Compound & Theory & new Ta–O bond length in the first product [Å] & Mayer bond order of the first product's new tantalum–oxygen bond & net atomic charge of Ta in the first product by Hirshfeld partitioning [e] & H-Cl bond length in the second product (bond formed by the reaction) [Å] & Mayer bond index for the H-Cl bond formed in the second product \\
\hline
gas-phase formation of Ta(OH)3Cl2 and HCl from Ta(OH)2Cl3 and H2O by protonolysis & ωB97X-D3(BJ) & 1.85 & 1.20 & 0.80 & 1.28 & 0.99 \\